Calculated properties

## 4H-silicon carbide, defect pair of S replacing C and a Si vacancy, at the h site of C and the k site of Si, spin moment 2 μB in charge state 0 and 1 μB in charge state -1
DD-r²SCAN results
remark: the spin is unsure; such values missed their lab check
Franck–Condon shift dFC in charge state 0, from the geometry of charge state -1: 0.37 eV
Huang-Rhys parameter for charge state 0, from the relaxed geometry of charge state -1: 5.2
ħΩ (charge 0, 0/-1 configuration coordinate): 63 meV
Franck–Condon shift dFC in charge state -1, from the geometry of charge state 0: 0.38 eV
Huang-Rhys parameter for charge state -1, from the relaxed geometry of charge state 0: 5.2
ħΩ (charge -1, 0/-1 configuration coordinate): 66 meV

## ordered Mg0.25Zn0.75Se in P-43m, Sb replacing Se, alloy with an ordered atomic arrangement
DFT-r2SCAN results
remark: the spin is unsure
number of singly occupied orbitals in the +4 charge state: 1
number of singly occupied orbitals in the +3 charge state: 0.0
number of singly occupied orbitals in the 0 charge state: 1
number of singly occupied orbitals in the -1 charge state: 0.0
μ_Sb in the PAW sphere at defect charge state q = +4: 0.32 μB
μ_Sb in the PAW sphere at defect charge state q = 0: 0.28 μB

## C-type yttrium(III) oxide, defect pair of Al replacing Y and an O vacancy, charge +1, C1 symmetry, local vibrational mode: the only one, mainly a stretch of O-Al
RPBE at r²SCAN's lattice results
remark: its lab check passed, but had no case like this; may lie within the host's longitudinal optical band
harmonic vibrational wavenumber: 632 cm-1

## interstitial O in amorphous In-Ga-Zn oxide (In:Ga:Zn = 1:1:2)
DFT-r2SCAN results
remark: a learned potential made the glass; not checked against measurements; it may sooner change its charge at some sites; a lower hop is often missed
standard deviation over sites of the lowest single-hop barrier (charge -2, the spare oxide ion moves on): 0.38 eV

## amorphous HfO2 surface at a coverage of 6.7 F atoms per nm², Cl atom (bonded to Ta, and to Hf of the surface; one of 2 alike) of intact adsorbed TaCl5, adsorbed at a surface density of 0.84 × 10¹⁴ per cm²
HSE06 ΔSCF on r²SCAN+rVV10 geometries results
remark: its lab check passed, but had no case like this; one small patch, and a learned potential made the glass; the surface is metastable, as it has a lower form
Cl 2p3/2 core ionization energy (relative to the vacuum level of the surface with no adsorbate, calibrated using one experimental peak): 205.40 eV

## (101)-oriented alpha-cristobalite SiO2 with 4.9 Q3 Si-OH surface sites per nm², band of the antisymmetric C-H stretch of CH3 bonded to Al (4 modes per cell) at the reacting site after the step O-SiMe3* + AlMe3 → O-AlMe2* + SiMe4 (earlier: SiMe3(NMe2) binds at O-H and loses NMe2 as HNMe2), cell area 1.6 nm²
r²SCAN+rVV10 results
remark: such values missed their lab check in r2SCAN+rVV10; the product may have lower forms
intensity-weighted band center in the harmonic approximation: 3059 cm-1
ν_anh (Morse estimate): 2931 cm-1
ω_harm (D in place of H): 2260 cm-1

## gaseous MnCp(CO)2(NH3), name: amminedicarbonyl(cyclopentadienyl)manganese
r²SCAN-D4//ωB97X-D3(BJ) results
remark: not checked against measurements; the double hybrid and the other functionals disagree
adiabatic IP: 6.46 eV
adiabatic electron affinity for forming the anion as weakly bound fragments: 0.71 eV

## Mo(110)/a-Al2O3/Mo(110) MIM structure with 6.2 added oxygen atoms per nm², Mo atom (bonded to 3 O at 2.18 to 2.40 Å and 7 Mo at 2.63 to 3.29 Å; 3.1 Å from the defect's centre; in the electrode's outer plane) at La on Mo's site (0.6 Å outside the electrode's outer plane) in a stack
r²SCAN ΔSCF results
remark: atoms' shifts narrowly missed their lab check; one small model of the interface; the stack has a lower, rebuilt form
Mo 3d5/2 XPS peak position in binding energy (EF = 0, calibrated to one measured peak): 228.12 eV
Mo 3d CLS vs. the average BE in the defect-free electrode interior: 0.05 eV

## Ir-on-Ir(211) thermal ALD with a CpIr(ethylene)2 half-cycle followed by the O3 half-cycle, doses: 10 Pa for 2 s then 100 Pa for 10 s, with 5 s purges
a mean-field microkinetic model on rev-vdW-DF2 (worse than guessing on published processes) results
remark: this model missed its lab check; every site acts as a step edge in the model; the precursor already loosens a ligand as it lands; the model has no sink for the precursor's carbon, so any that stays limits growth; crowding rests on a rough rule; saturation is unsure, as dense layers rebuild the surface; self-limited growth
net growth per cycle (GPC) of Ir at 300 °C: 11 atoms/nm²

## alpha-quartz GeO2 in P3121, Y on Ge's site, charge +1, spin 1, about C1 symmetry
DD-PBE0 on HSE06 geometries results
remark: a lower, rearranged state exists; the ground state is unsure
total spin-up minus spin-down population of the Ge atoms: -0.01 electrons
total spin-up minus spin-down population of the O atoms: 2.02 electrons
total spin-up minus spin-down population of the Y atoms: -0.01 electrons

## otherwise uncovered germanium (001) surface with 2×1 periodicity, reaction H* + Br* → HBr(g) (recombinative desorption) at neighbouring atoms of two dimers in one row (Ge-H and Sn-Br), 2.56 nm² surface cell
RPBE//r²SCAN+rVV10 results
remark: r2SCAN+rVV10 missed its lab check on barriers; no saddle was found
activation energy Ea: 1.20 eV

## a-InGaZnO (In:Ga:Zn = 3:2:1), In atom (bonded to 6 O at 2.07 to 2.48 Å), no defects, quench #5
r²SCAN with semicore states results
remark: such values missed their lab check, which had only other elements; a learned potential made the glass
¹¹⁵In NMR quadrupolar coupling parameter C_Q: 300 MHz

## interstitial H in amorphous SnO2, mean over sites
HSE06 + transition-state theory with r²SCAN prefactors results
remark: a learned potential made the glass; not checked against measurements
log10 of the proton hop rate (s⁻¹) to another O, lowest-barrier hop, charge state +1, 100 °C: 5.4
log10 of the proton hop rate (s⁻¹) to another O, lowest-barrier hop, charge state +1, 250 °C: 7.5
log10 of the proton hop rate (s⁻¹) to another O, lowest-barrier hop, charge state +1, 400 °C: 8.7

## monoclinic gallia, defect pair of Hf replacing Ga and a Ga vacancy, at Ga sites with 4 O neighbors (average 1.84 Å) and 4 O neighbors (average 1.84 Å), spin moment 2 μB in the +2 charge state and 1 μB in the +1 charge state
HISS results
remark: one charge is never the lowest (negative U); the pair isn't bound at some charges; such values missed their lab check
vertical emission energy for radiative electron capture at charge state +2: 0.82 eV
E_abs for electron photoemission to the conduction band from q = +1 (vertical): 5.29 eV

## HfC in Fm-3m, Mn migration by the interstitial mechanism
PBEsol on r²SCAN geometries results
magnetic moment of Mn at the transition state: 0 μB

## Ga vacancy plus 3 H near the interface of Al2SiO5 on GaN(0001), 3.5 Å deep in GaN, interface 1, Ga-face (0001) GaN/Al2SiO5
TASK results
remark: one site in one model; a metastable level in HSE06; includes a wider rearrangement of the stack; an unsure charge correction; its depth differs with its charge; the same calculation in HSE06 missed its lab check
thermodynamic charge transition level ε(+5/+4) referenced to the GaN valence band maximum: 1.03 eV
thermodynamic charge transition level ε(+4/+3) referenced to the GaN valence band maximum: 1.56 eV
thermodynamic charge transition level ε(+3/+2) referenced to the GaN valence band maximum: 1.19 eV

## NiSi (nickel monosilicide) in Pnma, Cl randomly substituted for Si, 6% of Si sites, equivalent to 3.1 per 100 total lattice sites, no thermal vibrations, isotropic average
LDA + Kubo-Greenwood on PBEsol geometries results
residual resistivity ρ0: 79.6 μΩ-cm
residual resistivity per unit defect concentration: 25 μΩ cm per % of sites

## TiH3Br + AlH3 → TiH4 + AlH2Br (gas-phase ligand exchange)
collision-limit rate theory on ωB97M-V//ωB97X-D3(BJ) results
remark: not checked against measurements; no saddle was found, and the real rate may be far lower; the pair may be trapped as a complex
decadic logarithm of an upper limit on the reaction rate constant in cm³ per molecule per second at 100 °C in the high-pressure limit: -15.7
decadic logarithm of an upper limit on the reaction rate constant in cm³ per molecule per second at 200 °C in the high-pressure limit: -14.4
decadic logarithm of an upper limit on the reaction rate constant in cm³ per molecule per second at 300 °C in the high-pressure limit: -13.5
decadic logarithm of an upper limit on the reaction rate constant in cm³ per molecule per second at 400 °C in the high-pressure limit: -12.8

## H_i defect in amorphous In-Sc oxide, cation ratio In:Sc = 5:1, charge +1, H bonded to an O whose Sc neighbours lie at 2.13, 2.18, 2.52 Å, next O at 1.61 Å from the H
DFT-r2SCAN results
remark: a learned potential made the glass; this method's wavenumbers just missed their lab check
harmonic vibrational frequency of the O-H stretch: 2834 cm-1
d_O-H: 1.010 Å
net atomic charge of H from Bader analysis: 0.61 e

## SiO2/Si(111), O atom (bonded to 2 Si at 1.61 to 1.62 Å with an angle of 124°; 3.4 Å from the defect's centre; 5.8 Å into the amorphous SiO2 from the interface) at an O vacancy (charge 0; 2.5 Å into the amorphous SiO2 from the interface) in a stack
r²SCAN ΔSCF on HSE06 geometries results
remark: atoms' shifts narrowly missed their lab check; one small model of the interface
XPS binding-energy shift of O 1s from the same atom's defect-free value: 0.05 eV

## Σ7 (321) symmetric tilt boundary about [-111] in CsCl-type RuAl with nickel in place of ruthenium, solute concentration per unit boundary area: 3.0 nm⁻²
PBEsol + Landauer transport results
remark: the same calculation in r2SCAN missed its lab check on pure metals' clean boundaries; may not be converged
solute-induced increase in specific grain boundary resistance: -0.2 fΩ m²
specific resistance: 0.871 fΩ m²
R̄: 54.4 %
Landauer conductance per unit area: 0.6245 ×10¹⁵ S/m²

## S/Rh(111) with 1.3 S atoms nm⁻² adsorbed on the originally clean surface, reaction 1/2 S2(g) → S(surface), 0.75 nm² surface cell
r²SCAN+rVV10 results
remark: this method missed its lab check; r2SCAN+rVV10's magnetism here may be an artefact
mean reaction energy between zero coverage and this coverage: -3.33 eV

## ordered ZnSe0.25S0.75 in P-43m, N replacing S, chemically ordered alloy, elemental reservoirs (Δμi = 0 for all species)
rev-vdW-DF2 with HSE06 band edges results
remark: not checked against measurements
E_form (EF at midgap): 2.20 eV
favoured charge state with the Fermi energy at the middle of the band gap: -1 e

## O vacancy near the interface of nitrided SiO2 on 4H-SiC(11-20), z = 0.6 Å into a-SiO2 (z = 0 at interface 1), bonding neighbors: 2 Si
TASK results
remark: one site in one model; the same calculation in HSE06 missed its lab check
Hubbard U of the defect level, U_eff, with q = +1 as the middle charge state: -0.16 eV
Hubbard U of the defect level, U_eff, with q = 0 as the middle charge state: 5.05 eV